DFT results

Calculations on defect-free O site near the all-amorphous interface of HfO2 on InGa3Zn2O8 (0.2 Å into the amorphous HfO2 from interface 1, total charge +1, reaction: O-H → H on another O, sought towards the channel's middle) with HISS + transition-state theory with a kT/h prefactor (remark: one path at one site in one model; not checked against measurements) yield a common logarithm of the forward rate coefficient in s⁻¹, with zero-point correction, at 125 °C of 10.3 and a common logarithm of the forward rate coefficient in s⁻¹, with zero-point correction, at 400 °C of 11.6.